Calculated properties

| Compound | Space group | experiment | Method | Shear modulus μ [GPa] | Modulus of elasticity in tension [GPa] |
|---|---|---|---|---|---|
| MgBaO₂ | R3̄m | - | r2SCAN | 29 | 79 |
| Na₅GeAs₃ | P2₁/c | - | r2SCAN | 16 | 41 |
| Ca₂MgP₂O₈ | P2₁/c | - | r2SCAN | 43 | 108 |
| InBiS₂ | R3̄m | - | r2SCAN | 22 | 55 |
| rutile-type cobalt fluoride | - | shear modulus = 39.22 GPa (rutile, 298 K, Hill average from single-crystal elastic constants, resonance) | r2SCAN+U | 31 | 86 |
| Ni₃Na₂O₅ | C2/m | - | r2SCAN+U | 86 | 215 |
| BaB₂Se₆ | Cmce | - | r2SCAN+rVV10 | 13 | 34 |
| Ti₂Li₂Sb₂O | I4/mmm | - | r2SCAN | 35 | 87 |
| BaSi (barium monosilicide) | Cmcm | - | r2SCAN+rVV10 | 21 | 52 |
| CuTi₂Sb₃ | P4̄m2 | - | r2SCAN | 54 | 137 |
| La2ZnFeO6 | C2/m | - | r2SCAN | 59 | 158 |
| Al₂GaN₃ | Cm | - | r2SCAN+rVV10 | 125 | 313 |
| MnLa₁₆O₁₆Se₃S₈ | Fmm2 | - | r2SCAN | 37 | 96 |
| Sm₂OSe₂ | P2₁/c | - | r2SCAN+rVV10 | 40 | 105 |
| In₃Te₄ | R3̄m | - | r2SCAN+rVV10 | 6 | 16 |
| SnCaSe₂ | I4₁/amd | - | r2SCAN+rVV10 | 31 | 78 |
| ordered Hf₀.₅Ti₁.₅C | P3̄m1 | - | r2SCAN | 50 | 135 |
| GaPt₄Fe₃ | P4/mmm | - | r2SCAN | 80 | 214 |
| LuFe10Si2 | C2/m | - | r2SCAN | 71 | 181 |
| Mg2BiN | R-3m | - | r2SCAN+rVV10 | 40 | 103 |
| NaPO₃ (sodium metaphosphate) | P1̄ | - | r2SCAN | 20 | 50 |
| Sr2ZnMoO6 | P21/c | - | r2SCAN+rVV10 | 60 | 160 |
| Cs3ScSe3 | C2/m | - | r2SCAN | 5 | 14 |
| SnNi₇ | P6̄m2 | - | r2SCAN | 73 | 195 |